{"compound": "Ba6O5F", "space_group": "C2/m", "method": "r2SCAN meta-GGA", "C44 [GPa]": 38.3, "C55 [GPa]": 38.7, "C66 [GPa]": 33.8, "C15 [GPa]": -6.3, "C25 [GPa]": 6.3, "C35 [GPa]": -0.1}
{"compound": "KGeIO6", "space_group": "P312", "method": "r2SCAN meta-GGA", "me* (DOS) [m_e]": 0.69, "effective density of states at the conduction band edge at 300 K [cm⁻³]": 1.4e+19, "energy separation to the next conduction band [eV]": 3.23, "mh* [m_e]": 19, "effective hole mass for density of states calculations [m_e]": 34, "effective density of states at the valence band edge at 300 K [cm⁻³]": 4.9e+21}
{"compound": "Al4Ga3Zn", "space_group": "Imm2, No. 44", "method": "r2SCAN meta-GGA", "Al 3p electron count per atom (filled states)": 2.0, "centroid of the occupied Al 3p PDOS (EF = 0) [eV]": -4.41}
{"compound": "MgAgAsO4", "space_group": "I-4, No. 82", "method": "r2SCAN meta-GGA", "me* (DOS) [m_e]": 0.43, "effective density of states at the conduction band edge at 300 K [cm⁻³]": 7.1e+18, "energy separation to the next conduction band [eV]": 4.83, "mh* [m_e]": 9.2, "effective hole mass for density of states calculations [m_e]": 17, "effective density of states at the valence band edge at 300 K [cm⁻³]": 1.8e+21}
{"compound": "Ga3Nb4Y2C3", "space_group": "C2/c, No. 15", "method": "r2SCAN meta-GGA", "yttrium electric field gradient (Vzz) [×10²¹ V/m²]": 4.31, "quadrupole asymmetry parameter for yttrium": 0.48}
{"compound": "GaAuTi6", "space_group": "Pm-3, No. 200", "method": "r2SCAN meta-GGA", "heat of formation [eV atom⁻¹]": -0.37}
{"compound": "Rh4Ti3Mg", "space_group": "R-3m, No. 166", "method": "r2SCAN meta-GGA", "free-carrier plasma energy without interband screening [eV]": 3.67, "smallest eigenvalue of the unscreened plasma frequency tensor [eV]": 3.45, "energy of the lowest plasmon mode [eV]": 10.75, "solar energy absorption of an opaque layer [%]": 47, "visible transmittance T_vis at a film thickness of 10 nm [%]": 23, "hyperbolic window width [eV]": 0.00}
{"compound": "SnPuTl2Te4", "space_group": "P2/m, No. 10", "method": "r2SCAN+rVV10", "Tl 6s electron count per atom (filled states)": 1.9, "centroid of the occupied Tl 6s PDOS (EF = 0) [eV]": -4.81, "Tl 6p electron count per atom (filled states)": 1.1, "Pu 6d electron count per atom (filled states)": 2.3, "Pu 5f electron count per atom (filled states)": 5.3, "centroid of the occupied Pu 5f PDOS (EF = 0) [eV]": -1.24}
{"compound": "C6H4Br2S", "space_group": "P2_1/c, No. 14", "method": "r2SCAN+rVV10", "rigidity modulus [GPa]": 6.6, "E-modulus [GPa]": 16.6, "Poisson's ratio": 0.25, "density [g/cm³]": 2.46, "bulk modulus of elasticity [GPa]": 11.0, "elastic anisotropy index Aᵁ": 0.69}
{"compound": "CuRu3Ti4", "space_group": "Pmmm, No. 47", "method": "r2SCAN meta-GGA", "real part of the dielectric function at 633 nm": 13, "ε″(633 nm)": 24}
{"compound": "C22H18CoN2O10", "space_group": "P-1", "method": "r2SCAN+rVV10", "C 2p electron count per atom (filled states)": 2.5, "C 2p-band center vs. VBM (occupied states) [eV]": -5.86, "O 2p electron count per atom (filled states)": 4.7, "O 2p-band center vs. VBM (occupied states) [eV]": -4.95}
{"compound": "CmMoO4Cl", "space_group": "Pc", "method": "r2SCAN meta-GGA", "E_above_hull [meV per atom]": 0.0, "E_coh per atom [eV atom⁻¹]": 5.80, "density [g/cm³]": 6.83, "total magnetic moment [μB per formula unit]": 0.00, "formation energy E_f calculated with spin–orbit coupling (SOC) [eV atom⁻¹]": -2.635}
{"compound": "RbRhNpSe3", "space_group": "P21/m", "method": "r2SCAN+rVV10", "orbital-resolved DOS at EF for Rh 4d (eV⁻¹ per Rh atom)": 0.60, "orbital-resolved DOS at EF for Np 6d (eV⁻¹ per Np atom)": 0.096, "orbital-resolved DOS at EF for Np 5f (eV⁻¹ per Np atom)": 0.64, "orbital-resolved DOS at EF for Se 4p (eV⁻¹ per Se atom)": 0.18}
{"compound": "SnRuCoZr", "space_group": "F-43m, No. 216", "method": "r2SCAN meta-GGA", "real part of the dielectric function at 633 nm": 17, "ε″(633 nm)": 11}
{"compound": "FeTiSbO6", "space_group": "P-31c", "method": "r2SCAN+U", "calculated band gap Eg [eV]": 2.39}
{"compound": "Fe2FrCl8", "space_group": "C2/m, No. 12", "method": "r2SCAN+U+rVV10", "calculated electronic band gap Eg with SOC included [eV]": 0.00}